## Mg3Hg3Se4Te2 [P3m1]
r²SCAN results
mass density: 5.753 g/cm³
mean nearest-neighbour distance: 2.663 Å
unit cell dimension a: 4.397 Å
length of lattice vector c: 21.47 Å
average nearest-neighbor distance at the 4-coordinate Hg site: 2.732 Å